Simulation summary

Q: What does r2SCAN with HSE06 band edges give for the ScGa/InP(110) metal-semiconductor junction (remark: this method failed its lab check)?
A: The electron barrier is 0.06 eV and the hole barrier is 1.28 eV.